First-principles data

PBEsol gives a Sn-for-In substitution (Sn_{In}) (site 1 of 7) in tetragonal Ti5In11 (P4mm) (1 out of 22) a near-Fermi-level density of states (DOS, window half-width ≈ 0.4 eV) of 0.591 states/eV per atom.
HSE06 predicts that a neutral Mo-on-V antisite in V2MoFe (P4/mmm) (32-atom cell) has a near-Fermi-level density of states (DOS, window half-width ≈ 0.4 eV) of 0.412 states/eV per atom.
HSE06 gives monoclinic Pt5Ni3Si8 (Pm) a near-Fermi-level density of states (DOS, window half-width ≈ 0.4 eV) of 0.195 states/eV per atom.
optPBE-vdW predicts that tetragonal Pd4Zn2GaSn (P4/mmm) has a near-Fermi-level density of states (DOS, window half-width ≈ 0.4 eV) of 0.432 states/eV per atom.